r2SCAN predicts that the orthorhombic Ag2FeLa5(1 0 0) surface (No. 55) (9.1-Å-thick slab) (remark: doubtful: it includes the strain energy of another functional's geometry) has an E_surf of 0.64 J m⁻².
HSE06 gives v(O)⁰ (site 3 of 8) in monoclinic TiHfSi2O8 (No. 8) (supercell size: 36 atoms) a computed E_gap (HOMO-LUMO) of 0.932 eV and a M_tot per cell of 2 μB.
LDA predicts that Mg3Zn3S4Se2 (P3m1) has an E_form of -1.09 eV per atom.
HSE06 gives v(P)⁰ (next to 1 Pd and 3 Si) in orthorhombic PdSi2P3 (No. 44) (vs. pure elements, 30 atoms/cell) (remark: doubtful: it includes the strain energy of another functional's geometry) a defect formation enthalpy ΔH_f of 3.29 eV.
HSE12s predicts that the trigonal Au2Ca2PSb(11-20) surface (No. 156) (4.4-Å-thick slab) (remark: doubtful: this k-mesh is coarse for a metal) has a CBM depth below vacuum of 2.86 eV.
WC predicts that orthorhombic InHg2CsSe4 (No. 23) has a computed band gap of 1.60 eV.
HSE06 gives the orthorhombic Sn4Al(0 0 1) surface (No. 68) (9.9-Å-thick slab) a computed band gap of 0.00 eV.
PBEsol+DMFT gives hexagonal Fe2Mn3Ge3 (No. 193) a largest persistent d-electron local moment in the paramagnet of 3.094 μB and a maximum instantaneous local moment of a d shell of 3.351 μB.
HSE06 gives tetragonal SnAgBa (No. 129) a DOS within ~0.2 eV of E_F of 0.510 states/eV per atom.
HSE06 predicts that the tetragonal Cu2Pt3Mo(1 1 0) surface (No. 123) (11.7-Å-thick slab) has a DOS within ~0.2 eV of E_F of 0.577 states/eV per atom.
r2SCAN predicts that the tetragonal FeBaP(1 0 0) surface (No. 129) (5.7-Å-thick slab) has a mean NN distance of 2.566 Å, a film thickness t from the outermost nuclear positions of 4.568 Å and a min. internuclear distance of 2.247 Å.
PBEsol predicts that the hexagonal Sn2Pd6Sc(10-10) surface (No. 189) (12.9-Å-thick slab) has a computed band gap of 0.00 eV.
SCAN predicts that the rhombohedral SnGe3Se3Te(11-20) surface (No. 160) (10.1-Å-thick slab) (remark: doubtful: it includes the strain energy of another functional's geometry) has an E_surf of 0.34 J m⁻².
r2SCAN+rVV10 gives the (001) surface of wolframite-type MgMoO4 (P2/c) (7.3 Å film) an IP of 7.31 eV.
PBEsol gives v(O)⁰ (site 3 of 3) in monoclinic KCrC4H4O10 (No. 12) (supercell size: 40 atoms) a mean radial displacement of the defect's first coordination shell (positive outward) of -0.060 Å and a max. displacement of host atoms of 0.143 Å.
HSE12 gives Ta8V8Fe5Co3 (P422) a DOS within ~0.4 eV of E_F of 0.586 states/eV per atom and a mixing energy relative to TaVCo and TaVFe in the P4/nbm structure of 7.978 meV/atom.